First-principles data

Crystal	Space group	Theory	ΔE_mix vs. I4/mmm WPd3 and I4/mmm WPt3 [meV/atom]
WPd2Pt	Fmmm	EAM (force field)	-8.098